## Zr3Co3In [Cmcm]
anisotropic Eliashberg theory in PBEsol results
superconducting temperature by anisotropic Eliashberg theory: 1.0 K

## N1 Ru1 V2 [P6_3/mmc]
anisotropic Eliashberg theory in PBEsol results
superconducting temperature by anisotropic Eliashberg theory: 1.1 K

## Ca1 N2 Sn2 Sr2 [P2_1/m]
anisotropic Eliashberg theory in PBEsol results
superconducting temperature by anisotropic Eliashberg theory: 0.0 K

## Nb4 Si1 Zn1 [P4/mcc]
anisotropic Eliashberg theory in PBEsol results
superconducting temperature by anisotropic Eliashberg theory: 2.8 K

## Ga1 Ge5 Ni1 Y2 [Amm2]
anisotropic Eliashberg theory in PBEsol results
superconducting temperature by anisotropic Eliashberg theory: 1.2 K

## Sc2HfS4 [Cmmm]
anisotropic Eliashberg theory in PBEsol results
superconducting temperature by anisotropic Eliashberg theory: 1.9 K

## C2 Ni1 Th2 [I4/mmm]
anisotropic Eliashberg theory in PBEsol results
superconducting temperature by anisotropic Eliashberg theory: 0.0 K

## ordered ScSe0.75S0.25 [Cmmm]
anisotropic Eliashberg theory in PBEsol results
superconducting temperature by anisotropic Eliashberg theory: 1.2 K